Computed values

At the PBEsol level, Hg1 Pb1 Se1 Te1 (R3m) shows a density of electronic states g(E) within roughly 0.2 eV on either side of the Fermi level of 0.292 states/eV per atom and a mean carrier speed at the Fermi energy of 5.903 10⁵ m/s.